Calculated properties

compound; space group; system; method; remark; result
Sr2MnFeO6; P4/mmm; -; r2SCAN meta-GGA; -; "average DOS within approximately ±0.4 eV of the Fermi level 0.119 states/eV per atom; largest on-site spin moment 3.264 μB"
PdZrMg; P31m, #157; neutral Mg on the Pd site (6-fold site), periodic cell with 27 atoms; DFT (PBEsol); doubtful: the average over energy may be far from the value at the Fermi level itself, and can even change the other way; average DOS within approximately ±0.4 eV of the Fermi level 0.866 states/eV per atom